Formula & Space group & Case & Functional & Remark & Substitution energy [eV] \\
\hline
ZrTaIr2 & P4/mmm & Ru substituting for Ir, 1 in 16 & vdW-DF2 & doubtful: it includes the strain energy of another functional's geometry & 0.47 \\
Ba2SrCaTe4 & P2/m & bismuth dopant on a tellurium site (next to 3 Ba, 2 Ca and 1 Sr), on 1 of 16 sublattice sites & DFT (r2SCAN) & - & 2.82 \\
IrIn3 & P4_2/mnm & mercury dopant on an indium site (2-fold site), on 1 of 24 sublattice sites & DFT (LDA) & doubtful: it includes the strain energy of another functional's geometry & -0.30 \\
TiPdNi4 & F-43m & gold dopant on a palladium site, on 1 of 4 sublattice sites & DFT (PBEsol) & - & -0.05 \\
Zr3Ir2NiZn2Ga & Cm & scandium dopant on a zirconium site (site 1 of 2), on 1 of 9 sublattice sites & DFT (r2SCAN) & - & -0.01 \\
Ca2Zn4Ga3Al & C222 & indium dopant on a gallium site (5-fold site), on 1 of 9 sublattice sites & DFT (PBEsol) & - & 0.45 \\
Hf4Ti4C5 & R3m & phosphorus dopant on a carbon site (site 3 of 3), on 1 of 10 sublattice sites & PET-MAD-S 1.6 (machine-learned potential) & - & -0.04 \\
K2YScTe4 & P2/m & phosphorus dopant on a tellurium site (next to 3 K, 1 Sc and 2 Y), on 1 of 16 sublattice sites & PET-MAD-S 1.6 (machine-learned potential) & - & 1.44 \\